DFT results

crystal	space group	functional	formation energy [eV per atom]
monoclinic C14H19ClO	P2_1/m, monoclinic	r²SCAN+rVV10	-0.17
cubic potassium silver sulfide KAg3S2	Fd-3m, cubic	DFT-r2SCAN	-0.49
tetragonal EuBiP2O8	I-4m2, tetragonal	DFT-r2SCAN	-2.51
monoclinic C6H4BO2Cl	C2/c, monoclinic	r²SCAN+rVV10	-0.49
monoclinic Co2Ge3O8	C2/m, monoclinic	r²SCAN+U	-1.70
tetragonal intermetallic Sc5Bi4	I4/m, tetragonal	r²SCAN+rVV10	-0.69
monoclinic V3O4F2	C2/m, monoclinic	r²SCAN+U	-2.70
tetragonal lanthanum iridium copper phosphide La2Ir4CuP3	P-4m2, tetragonal	DFT-r2SCAN	-0.97